Computed values

At the DFT (PBEsol) level, Hg2PbP2 (No. 63) (remark: doubtful) shows a mean distance from the Hg site to its 2 nearest neighbours of 2.805 Å.

According to rVV10, Pb3HgO4 (No. 123) (remark: doubtful) has a mean distance from the Hg site to its 2 nearest neighbours of 2.338 Å.